{"formula": "slab of Si(111) whose top-layer atoms are each capped with one H", "case": "etch step (*Si)SiHCl2 + HCl(g) → *SiH + SiHCl3(g) (HCl breaking the last Si-Si back bond), 1.15 nm² cell", "xc": "r2SCAN+rVV10", "remark": "its k-points omit Γ, so the gap may be too wide", "calculated electronic band gap of the thin slab prior to the step, with surface states included [eV]": 1.43, "calculated band gap of the thin slab at the transition state, including surface states [eV]": 1.43, "calculated post-step slab gap (thin slab, incl. surface states, free of gaseous products) [eV]": 1.43}
{"formula": "β-Si3N4(0001) with 6.0 OH and 6.0 NH per nm²", "case": "etch step (*N)2(*NH)Si(OH) + H2O(g) → (*N)(*NH)Si(OH)2 + *NH (H2O breaking the Si-N back bond (to *N)), 1.50 nm² cell", "xc": "HSE06-D3(BJ)//r2SCAN+rVV10", "remark": "one edge is a state of the slab's back; the surface is metastable, as it has a lower form", "calculated electronic band gap of the thin slab prior to the step, with surface states included [eV]": 5.02, "highest occupied level of the slab relative to the vacuum level before reaction [eV]": -7.26, "lowest unoccupied orbital energy of the initial slab on the absolute vacuum scale [eV]": -2.24, "calculated gap between the highest occupied and lowest unoccupied levels of the thin slab with adsorbed products, including surface states [eV]": 5.05}
{"formula": "(101) surface of α-cristobalite SiO2 with a single-silanol density of 4.9 nm⁻²", "case": "etch step (*O)2TiF2 + HCl(g) → (*O)TiClF2 + *OH (HCl breaking the Ti-O back bond; once the site has reacted with 1 HF; Ti in place of the reacting Si atom; the site also has a dative bond to *OH), 1.63 nm² cell", "xc": "HSE06-D3(BJ)//r2SCAN+rVV10", "calculated electronic band gap of the thin slab prior to the step, with surface states included [eV]": 6.01, "highest occupied level of the slab relative to the vacuum level before reaction [eV]": -9.24, "lowest unoccupied orbital energy of the initial slab on the absolute vacuum scale [eV]": -3.23, "calculated gap between the highest occupied and lowest unoccupied levels of the thin slab with adsorbed products, including surface states [eV]": 4.88}